SnCuO2 (space group P4mm), sheet, 2 layers by LDA (remark: doubtful) -> cleavage energy 0.45 J/m2
WMoS4 (space group Pmma), sheet, 2 layers by optB88-vdW -> cleavage energy 0.45 J/m2
ordered In<sub>0.5</sub>Ga<sub>0.5</sub>Se (space group R3m, No. 160), ultrathin sheet, 4 layers by LDA (remark: doubtful: it includes the strain energy of another functional's geometry) -> cleavage energy 0.17 J/m2
HfTe<sub>2</sub> (space group P-3m1, No. 164), ultrathin sheet, 5 layers by PBE+D3(BJ) -> cleavage energy 0.56 J/m2
α-SnO (space group P4/nmm), sheet, 4 layers by PBE+D3(BJ) -> cleavage energy 0.57 J/m2
SrBiS2F (space group P4/nmm), sheet, 1 layer by SevenNet-l3i5+D3(BJ) (machine-learned potential) -> cleavage energy 0.68 J/m2
HfS2 (space group P63mc), sheet, 1 layer by LDA -> cleavage energy 0.17 J/m2
WMoS<sub>3</sub>Se (space group Cm, No. 8), ultrathin sheet, 1 layer by PET-OMat-S+D3(BJ) (machine-learned potential) -> cleavage energy 0.52 J/m2
H4MgCdO4 (space group C2/m), sheet, 1 layer by PBEsol+D3(BJ) -> cleavage energy 1.02 J/m2
1T-SnSe2 (space group P-3m1), sheet, 5 layers by PET-MAD-S 1.6+D3(BJ) (machine-learned potential) -> cleavage energy 0.31 J/m2
TaSnSe<sub>4</sub> (space group P2/m, No. 10), ultrathin sheet, 2 layers by r2SCAN+rVV10 (remark: doubtful: it includes the strain energy of another functional's geometry) -> cleavage energy 0.31 J/m2
CdGeBr<sub>6</sub> (space group R3, No. 146), ultrathin sheet, 1 layer by PBE+D3(BJ) -> cleavage energy 0.20 J/m2